DFT results

PBEsol gives diffusion of the Ni self-interstitial along the Σ11 (113)[1-10] symmetric tilt grain boundary in fluorite NiSi2 (remark: not checked against measurements; the defect's lowest form includes an antisite, and might come apart) a defect formation energy at the boundary minus that of the same defect in bulk NiSi2 of -1.48 eV.

PBEsol gives diffusion of the Ni self-interstitial along the coincidence interface of Si-terminated NiSi2(111) with Si-terminated 3C-SiC(111) (commensurate 9:13 interface supercell, rotated 13.9°, SiC strained 2.9%/2.9%) (remark: the same calculation in r2SCAN missed its lab check; an idealized interface; the defect's lowest form includes an antisite, and might come apart) a defect formation energy at the boundary minus that of the same defect in bulk NiSi2 of -1.49 eV.